According to SevenNet-0 (machine-learned potential), ordered ZnGa0.5Al1.5O4 in R-3m has a VRH shear modulus G of 82.77 GPa, a polycrystalline Young's modulus (Hill) of 215.6 GPa, a single-crystal elastic constant C11 of 314.3 GPa, a single-crystal elastic constant C12 of 123.6 GPa, a single-crystal elastic constant C13 of 105.6 GPa and a single-crystal elastic constant C33 of 338.9 GPa. At the GGA-PBEsol level, ZrSiC2 in P6_3mc shows a lattice parameter a of 3.357 Å, a lattice parameter c of 10.82 Å, a D_calc of 4.507 g/cc, an average nearest-neighbor distance ⟨dNN⟩ of 1.951 Å and a minimum atomic pair distance r_min of 1.856 Å. At the r2SCAN+rVV10 level, Pt3S2Se4 in C2/m shows a lattice parameter a of 12.47 Å, a b of 3.663 Å and a lattice parameter c of 8.294 Å. At the revPBE level, ZrTi3S7O in Cm (remark: doubtful) shows an average electron effective mass of 1.98 m0. At the GGA-PBE level, a (010)-oriented surface of ordered Zr1.5Ti0.5N in Amm2 (11.5 Å thick layer) shows a surface formation energy of 2.14 J m⁻². According to GGA-PBEsol, the (101) surface of Pt2Si in I4/mmm (6.6 Å film) has an average DOS within approximately ±0.2 eV of the Fermi level of 0.221 states/eV per atom. At the r²SCAN level, a (10-10)-oriented surface of TiCoSi (titanium cobalt silicide) in P-62m (15.6 Å thick layer) shows a work function of 3.95 eV. According to GGA-PBEsol, LiCuHgI4 (lithium copper mercury iodide) in P222 has a hole conductivity effective mass (directional harmonic mean) of 0.624 m0. According to HSE06@PBE, a (11-20)-oriented surface of KBrF6 in R-3 (11.3 Å thick layer) has a theoretical Eg (direct) of 5.073 eV. According to rev-vdW-DF2, HfSnSe2Te2 in Pm has a ΔHf of -0.61 eV atom⁻¹. At the GGA-PBEsol level, a slab cut parallel to the (110) plane of BN (roughly 9 Å in thickness, outermost B sites occupied by In) shows an average DOS within approximately ±0.2 eV of the Fermi level of 0.237 states/eV per atom. At the AM05 level, the (001) surface of Ni3Al4 in C2/m (4.5 Å film) (remark: doubtful: it includes the strain energy of another functional's geometry) shows a surface formation energy of 1.79 J m⁻². At the DFT-LDA level, aluminum-site germanium in fluorite-type Al2Cu in Fm-3m (25% Ge-doped) shows an average DOS within approximately ±0.4 eV of the Fermi level of 0.258 states/eV per atom. According to MACE-MPA-0 (machine-learned potential), a (010)-oriented surface of YScInN3 (yttrium scandium indium nitride) in Imm2 (7.1 Å thick layer) has a surface formation energy of 1.00 J m⁻². According to PET-OMat-S (machine-learned potential), Pd3Pt5Se8 (palladium platinum selenide) in P1 has a VRH shear modulus G of 29.39 GPa, a polycrystalline Young's modulus (Hill) of 80.67 GPa, a maximum phonon frequency at Γ (simulation cell) of 247.1 1/cm and an excess enthalpy over a mechanical mixture of P42/m PdSe and P42/m PtSe of -6.428 meV atom⁻¹. According to RPBE, a (010)-oriented surface of TiSi2 (titanium silicide) in Immm (15.4 Å thick layer) has a density of states at the Fermi level of 0.573 states/eV per atom.